Simulation summary

| formula | case | functional | remark | result |
|---|---|---|---|---|
| amorphous In-Ga-Zn oxide (In:Ga:Zn = 3:2:1) | Ga atom (bonded to 5 O; 3.55 Å from the defect) at interstitial H (charge -1; as H on metal; nearest metals Zn at 1.7 Å, Zn at 1.8 Å, Ga at 3.1 Å, Zn at 3.1 Å and Ga at 3.2 Å) | HSE06 on r²SCAN geometries | such values missed their lab check; a learned potential made the glass; usually not the lowest form at this charge | C_Q (e²qQ/h) of ⁷¹Ga -6.5 MHz |
| Ga-Zn-O in the amorphous phase (Ga:Zn at. ratio 5:1) | Ga atom (neighbours O at 1.84, 1.84 and 1.88 Å; H at 1.55 Å; nearest metal Zn at 3.01 Å; 1.55 Å from the defect) at an O vacancy with one H 3.9 Å away (charge -1; as H on metal; the missing O was bonded to 2 Ga and 2 Zn; the metals nearest to the vacant site are Ga at 1.4 Å, Ga at 1.7 Å, Ga at 2.1 Å, Ga at 3.0 Å and Ga at 3.6 Å) | HSE06 on r²SCAN geometries | such values missed their lab check; a learned potential made the glass; metals trap two of the electrons; the sign means little, as η is near 1 | C_Q (e²qQ/h) of ⁷¹Ga 21.0 MHz; η (EFG) 0.90 |
| In-Ga-O in the amorphous phase (In:Ga at. ratio 1:2) | Ga atom (neighbours O at 1.78, 1.82 and 1.88 Å; H at 1.67 Å; nearest metal Ga at 2.93 Å; 1.67 Å from the defect) at an O vacancy holding one H (charge +1; as H on metal; the missing O was bonded to 2 Ga; nearest metals Ga at 1.8 Å, Ga at 2.0 Å, Ga at 2.7 Å, In at 3.3 Å and In at 3.6 Å) | HSE06 on r²SCAN geometries | such values missed their lab check; a learned potential made the glass | C_Q (e²qQ/h) of ⁷¹Ga 27.5 MHz; η (EFG) 0.87 |
| amorphous mixed oxide of indium, gallium and zinc in the atomic proportions 2:3:1 | Ga atom (bonded to 4 O; 3.79 Å from the defect) at interstitial H (charge -1; as H on metal; nearest metals Ga at 1.6 Å, In at 2.0 Å, Zn at 3.0 Å, Ga at 3.1 Å and In at 3.5 Å) | DFT-r2SCAN | such values missed their lab check; a learned potential made the glass; usually not the lowest form at this charge; includes a lasting rearrangement of the glass | C_Q (e²qQ/h) of ⁷¹Ga -14.0 MHz; η (EFG) 0.68 |
| amorphous Ga-Zn oxide (Ga:Zn = 2:1) | Ga atom (bonded to 4 O; 3.40 Å from the defect) at interstitial H (charge -1; as H on metal; nearest metals Ga at 1.6 Å, Zn at 1.8 Å, Zn at 3.0 Å, Ga at 3.4 Å and Ga at 3.4 Å) | LAK on r²SCAN geometries | such values missed their lab check; a learned potential made the glass; usually not the lowest form at this charge; the sign means little, as η is near 1 | C_Q (e²qQ/h) of ⁷¹Ga 19.4 MHz |
| In-Ga-O in the amorphous phase (In:Ga at. ratio 1:5) | Ga atom (bonded to 4 O; to 5 O without the defect; 3.94 Å from the defect) at interstitial H (charge -1; as a hydroxyl; nearest metals Ga at 2.6 Å, In at 2.7 Å, Ga at 2.8 Å, Ga at 2.9 Å and Ga at 3.2 Å) | HSE06 on r²SCAN geometries | such values missed their lab check; a learned potential made the glass; metals trap two of the electrons, and in HSE06 such forms are almost never as stable as charge +1; includes a lasting rearrangement of the glass | C_Q (e²qQ/h) of ⁷¹Ga -33.0 MHz |
| Ga-Zn-O in the amorphous phase (Ga:Zn at. ratio 1:1) | Ga atom (bonded to 4 O; 3.05 Å from the defect) at an O vacancy (charge +2; the missing O was bonded to 2 Ga and 1 Zn; nearest metals Ga at 3.0 Å, Zn at 3.0 Å, Ga at 3.0 Å, Ga at 3.0 Å and Ga at 3.7 Å) | LAK on r²SCAN geometries | such values missed their lab check; a learned potential made the glass; includes a lasting rearrangement of the glass; the sign means little, as η is near 1 | C_Q (e²qQ/h) of ⁷¹Ga 24.7 MHz |
| amorphous mixed oxide of indium, gallium and zinc in the atomic proportions 1:4:1 | Ga atom (bonded to 4 O; to 5 O without the defect; 2.45 Å from the defect) at an O vacancy holding two H (charge 0; as two H on metals; the missing O was bonded to 2 Ga and 1 Zn; nearest metals Ga at 1.8 Å, Ga at 2.4 Å, Zn at 2.6 Å, Ga at 3.0 Å and Ga at 3.6 Å) | LAK on r²SCAN geometries | such values missed their lab check; a learned potential made the glass; includes a lasting rearrangement of the glass | C_Q (e²qQ/h) of ⁷¹Ga -25.1 MHz |
| glassy Ga$_2$O$_3$ | Ga atom (bonded to 4 O; 3.56 Å from the defect) at interstitial H (charge -1; as a hydroxyl; nearest metals Ga at 2.4 Å, Ga at 2.6 Å, Ga at 2.6 Å, Ga at 2.7 Å and Ga at 2.8 Å) | HSE06 on r²SCAN geometries | such values missed their lab check; a learned potential made the glass; metals trap two of the electrons; includes a lasting rearrangement of the glass | C_Q (e²qQ/h) of ⁷¹Ga 5.2 MHz |
| In-Ga-O in the amorphous phase (In:Ga at. ratio 1:1) | Ga atom (bonded to 5 O; 3.99 Å from the defect) at an O vacancy (charge 0; the missing O was bonded to 3 In and 1 Ga; nearest metals In at 1.7 Å, In at 2.0 Å, In at 2.4 Å, Ga at 2.4 Å and Ga at 3.4 Å) | LAK on r²SCAN geometries | such values missed their lab check; a learned potential made the glass | C_Q (e²qQ/h) of ⁷¹Ga -16.0 MHz |